{"formula": "aqueous Si-N scission with HF as the etching species (Si(CH3)(NH2)2-NHSiH3 cluster for SiCN)", "case": "associative attack at 1 molar etchant, with 3 more water molecules included explicitly", "xc": "PBE0-D3(BJ)/SMD//B3LYP-D4", "remark": "this method missed its lab check; probably overstates the barrier, as another protonated group would leave first; ωB97M-V's Si-N barriers are far below those from measured etch rates", "largest free energy barrier at 25 °C measured from the reactants or any preceding on- or off-pathway minimum [kJ mol⁻¹]": 64.9, "log₁₀(k_TST/s⁻¹) per bond (25 °C, [etchant] = 1 M)": 1.4}
{"formula": "V_O defect in the interface region of a-HfO2 on a-SiO2", "case": "2.7 Å into the amorphous HfO2 from interface 1, total charge 0, reaction: the O vacancy + H2 → 2 H on its cations", "xc": "RPBE", "remark": "one path at one site in one model; not checked against measurements", "activation barrier in the forward direction [eV]": 0.19, "reverse activation energy [eV]": 2.42, "reaction energy [eV]": -2.24}
{"formula": "Si-N bond breaking by H2O (H3PO4-assisted, aqueous, Si3N4 cluster model Si(NH2)2(OH)-N(SiH3)2)", "case": "associative attack at 1 molar etchant, with 3 more water molecules included explicitly", "xc": "LC-ωPBE-D3(BJ)/SMD//B3LYP-D4", "remark": "this method missed its lab check", "Gibbs free energy of intermediate 7 (adduct) relative to the separated reactants at 25 °C [kJ mol⁻¹]": -14.7, "Gibbs energy of the eighth transition state relative to the separated reactants (H transfer, 25 °C) [kJ/mol]": -2.4, "Gibbs energy of the eighth intermediate relative to the separated reactants (adduct, 25 °C) [kJ/mol]": -42.3, "Gibbs energy of the ninth transition state relative to the separated reactants (Si-N breaks, 25 °C) [kJ/mol]": -25.0, "Gibbs free energy change from the separated reactants to the product complex at 25 °C [kJ mol⁻¹]": -79.1}
{"formula": "amorphous 2:1:1 indium-gallium-zinc oxide", "case": "Ga atom (bonded to 4 O at 1.82 to 1.86 Å), pristine structure from quench run 1", "xc": "HSE06 on r2SCAN geometries", "remark": "such values missed their lab check; a learned potential made the glass", "NQCC C_Q for Ga-71 [MHz]": -15.6}
{"formula": "H/Si(001)-(2×1), H-covered everywhere but the reaction site", "case": "reaction Cl* + H* → HCl(g) (recombinative desorption) at the two atoms of one dimer (Si-Cl and Sn-H), 2.36 nm² surface cell", "xc": "rev-vdW-DF2//r2SCAN+rVV10", "remark": "r2SCAN+rVV10 missed its lab check on barriers", "activation energy barrier (E_a) [eV]": 1.76, "energy barrier of the reverse surface reaction, from adsorbed products [eV]": 0.05, "ΔE‡_overall, largest rise from any state to a subsequent one, desorption step included [eV]": 2.01}
{"formula": "gaseous BCl2(PH3)", "case": "name: dichloro(phosphine)boron", "xc": "ωB97X-D3(BJ)", "ZPE correction [eV]": 0.918, "lowest normal-mode frequency (harmonic) [cm^-1]": 155, "highest harmonic frequency ω_max [cm^-1]": 2534}
{"formula": "gaseous Mo(O)MeCl⁻", "case": "doublet, anion of: chloro(methyl)oxomolybdenum", "xc": "ωB97X-D3(BJ)", "Hirshfeld charge on Mo [e]": 0.22, "Hirshfeld charge on O [e]": -0.45, "Hirshfeld charge of the methyl ligand [e]": -0.36, "Hirshfeld charge on Cl [e]": -0.41, "Hirshfeld spin population ρ_spin(Mo)": 0.95, "Hirshfeld spin population ρ_spin(O)": -0.03}
{"formula": "amorphous SiO2 with 4.1×10¹⁴ OH/cm²", "case": "MoOCl4 adsorbed, 1.45 nm² supercell", "xc": "HSE06-D3(BJ)//r2SCAN+rVV10", "remark": "not checked against measurements; one patch of a glass that a learned potential made; the slab has a lower form", "energy change on adsorption of the intact molecule (negative if bound) [eV]": -0.97}
{"formula": "Ti2AlC", "sg": "#194", "case": "Mo diffusion via vacancies, on the Al sublattice, in a pair with one Al vacancy", "xc": "r2SCAN", "remark": "this method missed its lab check; an upper bound; diffusion in real samples may be far faster", "equilibrium-vacancy diffusion activation energy with μ_Al set to bulk Al [eV]": 3.83}
{"formula": "dissociative electron attachment to gas-phase PO(OH) yielding P(OH)⁻ + O", "xc": "PBE0-D3(BJ)//ωB97X-D3(BJ)", "remark": "not checked against measurements", "0 K thermochemical limit for the reaction [eV]": 6.31}
{"formula": "amorphous 1:2:1 indium-gallium-zinc oxide", "case": "O atom (neighbours Ga at 1.86 Å (which has 5 O), In at 2.24 Å (5 O), In at 2.26 Å (5 O), In at 2.36 Å (6 O); 2.53 Å from the defect) at an O vacancy holding one H (charge +1; as H on metal; the missing O was bonded to 1 In and 2 Ga; nearest metals Ga at 1.9 Å, In at 2.0 Å, Ga at 2.9 Å, In at 3.1 Å and Zn at 3.3 Å)", "xc": "LAK on r2SCAN geometries", "remark": "such values missed their lab check; a learned potential made the glass; includes a lasting rearrangement of the glass", "¹⁷O QCC (C_Q) [MHz]": 1.83, "electric-field-gradient (EFG) asymmetry η": 0.55}
{"formula": "isobutane adsorbed on hydroxylated α-Al2O3(0001), with 15.3 bridging OH per nm²", "case": "associative (non-dissociative) adsorption at 0.73 nm⁻²", "xc": "rev-vdW-DF2//r2SCAN+rVV10", "remark": "not checked against measurements", "binding energy to the surface (negative if bound) [eV]": -0.33}
{"formula": "amorphous-phase InGaZnO4", "case": "O atom (bonded to 1 In, 1 Ga and 1 Zn; 3.94 Å from the defect) at an O vacancy holding two H (charge 0; as one H on metal and a hydroxyl; the missing O was bonded to 3 In; nearest metals In at 2.0 Å, In at 2.1 Å, In at 2.3 Å, Zn at 3.0 Å and Zn at 3.2 Å)", "xc": "LAK on r2SCAN geometries", "remark": "such values missed their lab check; a learned potential made the glass; it may ionize in a larger cell; includes a lasting rearrangement of the glass", "¹⁷O QCC (C_Q) [MHz]": 3.59}
{"formula": "an extra Zn atom in amorphous SiOₓ with x = 1.75", "case": "charge +2, Fermi level at mid-gap, mean over cells' lowest sites", "xc": "HSE06 on r2SCAN geometries", "remark": "not checked against measurements; the glass is a bond-switching model", "E_sol vs. isolated Zn atom [eV]": 2.78}
{"formula": "hydroxylated rutile SnO2(110), with 4.7 terminal OH and 4.7 bridging OH per nm²", "case": "reaction OH* + BuSH → SBu* + H2O (BuSH = butanethiol), 1.29 nm² cell, gas at 10 Pa", "xc": "transition-state theory on rev-vdW-DF2//r2SCAN+rVV10", "remark": "this method missed its lab check on sticking probabilities; sensitive to the slab's thickness", "Arrhenius activation energy of the reaction from the adsorbed state at 250 °C [eV]": 1.12, "lg(k/s⁻¹) for the reaction starting from the adsorbed state, 250 °C": 0.6, "log k_b (base 10, backward reaction, s⁻¹) at 250 °C": 0.5, "log10 of the reaction probability per surface collision at 250 °C": -11.8}
{"formula": "gallium monoarsenide", "case": "Mn replacing Ga (Mn_Ga), defect conc. 1E20/cm3, q = -1, 5 unpaired e⁻, excl. free-carrier scattering", "xc": "r2SCAN + T-matrix and Boltzmann transport", "remark": "this method missed its lab check on dopants that give free carriers; the defect's scattering is probably a little low; leaves out scattering by the defect's spin or reorientation", "average phonon-defect scattering rate at 0.5 THz [ns⁻¹]": 0.023, "average phonon-defect scattering rate at 1 THz [ns⁻¹]": 0.45, "average phonon-defect scattering rate at 1.5 THz [ns⁻¹]": 4.5, "average phonon-defect scattering rate at 2 THz [ns⁻¹]": 32, "average phonon-defect scattering rate at 3 THz [ns⁻¹]": 26, "average phonon-defect scattering rate at 4 THz [ns⁻¹]": 2.5}
{"formula": "sinoite (disilicon dinitride oxide)", "case": "Rh replacing Si (Rh_Si), optimal growth conditions for doping, Rh at -0.3 eV and Si at -1.69 eV on a chemical-potential scale where the pure elements are 0", "xc": "r2SCAN with HSE06 band edges", "remark": "not converged with the cell's size; not checked against measurements", "defect formation energy ΔH_D,q (q = +2, E_F = E_V) [eV]": 5.10, "defect formation energy ΔH_D,q (q = +1, E_F = E_V) [eV]": 5.00, "defect formation energy ΔH_D,q (q = 0, E_F = E_V) [eV]": 6.67, "defect formation energy ΔH_D,q (q = -1, E_F = E_V) [eV]": 9.73, "defect formation energy ΔH_D,q (q = -2, E_F = E_V) [eV]": 14.06, "defect formation energy at mid-gap [eV]": 6.42}
{"formula": "clean tungsten (110) surface", "case": "reaction HfCl4 → HfCl3* + Cl* at a full inhibitor layer of 1-hexene (bound by BuCHCH2 → C6H11* + ½ H2; 3.4 per nm²), less one molecule per cell,, 1.48 nm² supercell", "xc": "r2SCAN+rVV10", "remark": "not checked against measurements; the inhibitors move aside, over an unknown barrier; the top may be a constrained point on the way into the layer", "transition-state energy referenced to the reactants at infinite separation [eV]": -0.55, "shift of the transition-state energy by the inhibitor, inhibited less uninhibited surface, each at its best site [eV]": 2.47}
{"formula": "scandium trialuminide", "sg": "#221", "xc": "PBEsol + defect scattering theory", "remark": "not checked against measurements; this defect holds the excess only below a site fraction of about 3e-09 at 400 °C", "residual resistivity per at.% excess Sc in the dilute limit, with Al vacancies as the compensating defect [micro-ohm cm]": 43.6}
{"formula": "one ruthenium atom on an unsupported 1T-phase SnS2 monolayer with one sulfur vacancy on the upper side", "xc": "rev-vdW-DF2 on r2SCAN+rVV10 geometries", "remark": "not checked against measurements", "permeation barrier across the sheet, referenced to the lowest-energy site [eV]": 3.06}
{"formula": "gaseous bis(acetylacetonato)platinum (Pt(acac)2)", "case": "C atom (bonded to O and 2 C; one of 4 alike), gas phase, single molecule", "xc": "RPBE ΔSCF on r2SCAN+rVV10 geometries", "remark": "its lab check passed, but lacked some of these elements", "C 1s core-electron binding energy (CEBE) relative to vacuum after calibration to a single measured line [eV]": 291.71, "XPS chemical shift of C 1s vs. C bonded to 4 H in CH4(g) [eV]": 0.87}
{"formula": "amorphous TiO2 with 4.1×10¹⁴ OH/cm²", "case": "reaction [C4H9S]* + HfCl4 → Cl* + [C4H9S]HfCl3 at a full inhibitor layer of butanethiol (bound by BuSH + OH* → C4H9S* + H2O; 2.7 per nm²), supercell area 1.46 nm², p_gas = 10 Pa", "xc": "transition-state theory on optB88-vdW//r2SCAN+rVV10", "remark": "not checked against measurements; in the adsorbed product the ligand only bridges to the surface; no saddle was found; one patch of a glass that a learned potential made; the product can fall back, so it assumes a further step that takes 1 s; the products lie above the transition state; with estimated vibrations", "log10(net TOF / s⁻¹) at 150 °C, without competing reactions": -6.1, "log10(net TOF / s⁻¹) at 250 °C, without competing reactions": -4.4, "log10(net TOF / s⁻¹) at 350 °C, without competing reactions": -0.5}
{"formula": "Si–Si bond rupture on H₂O attack in aqueous medium (silicon represented by the cluster Si(OH)3–SiH2OH)", "case": "in neat water with 3 additional explicit waters, associative route", "xc": "ωB97M-V/C-PCM//B3LYP-D4", "remark": "this method missed its lab check", "free energy of activation ΔG_act (25 °C, max. rise from reactants or any prior minimum) [kJ mol⁻¹]": 110.4, "log₁₀(k_TST/s⁻¹) per bond (pure H₂O, 25 °C)": -6.5}
{"formula": "gaseous As(SH)2", "case": "name: bis(sulfanyl)arsenic", "xc": "binary-encounter-Bethe (BEB) theory on Hartree-Fock orbitals with an ωB97M-V threshold", "remark": "not checked against measurements", "50 eV total electron ionisation (EI) cross-section [Å²]": 11.9, "70 eV total electron ionisation (EI) cross-section [Å²]": 11.9, "100 eV total electron ionisation (EI) cross-section [Å²]": 11.0, "200 eV total electron ionisation (EI) cross-section [Å²]": 8.10, "500 eV total electron ionisation (EI) cross-section [Å²]": 4.48, "1000 eV total electron ionisation (EI) cross-section [Å²]": 2.65}
{"formula": "H2O adsorption on GaN(0001) with Cl coverage of three quarters relative to the top Ga atoms", "case": "associative (non-dissociative) adsorption at 0.95 nm⁻²", "xc": "HSE06-D3//r2SCAN+rVV10", "remark": "not checked against measurements; distant slab atoms move, so it may depend on the cell's size; the slab has an unscreened polarization field", "binding energy to the surface (negative if bound) [eV]": -1.01}
{"formula": "reaction of aqueous NH3 with Si(SiH3)3-H (a cluster model of silicon) that breaks the Si-H bond", "case": "with 3 extra water molecules treated explicitly, 1 mol L⁻¹ etchant, direct pathway involving no adduct", "xc": "r2SCAN-D4/SMD//B3LYP-D4", "remark": "this method missed its lab check; the change with temperature is unreliable", "log₁₀(k_TST/s⁻¹) per bond (80 °C, [etchant] = 1 M)": -12.0}
{"formula": "loss of I⁻ from PtI2 on gas-phase electron attachment to leave neutral PtI", "xc": "PBE0-D3(BJ)//ωB97X-D3(BJ)", "remark": "not checked against measurements", "0 K thermochemical limit for the reaction [eV]": -0.28}
{"formula": "SiH3Cl(ads) → SiH2Cl(ads) + H(ads) on Si-terminated RhSi(011) (MnP type, axes b < a < c)", "xc": "optB88-vdW//rev-vdW-DF2", "remark": "the same calculation in rev-vdW-DF2 missed its lab check", "energy barrier for the surface reaction from the adsorbed initial state [eV]": 0.13, "apparent activation energy relative to the gas-phase reactant [eV]": -0.42}
{"formula": "H-transfer step from adsorbed CH2C(CH)OH to the Ru(10-15) surface, CH2C(CH)OH* → CH2C(CH)O* + H*", "xc": "optB88-vdW//rev-vdW-DF2", "remark": "the same calculation in rev-vdW-DF2 missed its lab check", "energy barrier for the surface reaction from the adsorbed initial state [eV]": 0.41}
{"formula": "W in place of one Al atom 4.0 Å below the Al-terminated Al3Ta(110) surface", "xc": "rev-vdW-DF2", "remark": "this method missed its lab check on pure metals", "W-for-Al substitution energy vs. solid tungsten and aluminum [eV]": 1.60}
{"formula": "complexation reaction [CdCl2(H2O)4] + Cl⁻ ⇌ [CdCl3(H2O)3]⁻ + H2O in aqueous solution", "xc": "ωB97M-V/SMD//B3LYP-D4 with 12 explicit outer waters", "remark": "this method missed its lab check; the method's mean absolute error on like measurements is 1.8 log units", "log10 of the complex formation constant at 25 °C": 1.3, "Δ_rG⦵(25 °C) [kJ mol⁻¹]": -7.3}
{"formula": "gaseous V(NtBu)(OtBu)3", "xc": "PBE0-D3(BJ)", "central-atom-to-ligand V-N distance [Å]": 1.623, "central-atom-to-ligand V-O distance [Å]": 1.761, "intrinsic atomic orbital charge on the central V [e]": 1.38, "Bader charge of the central V atom [e]": 2.20}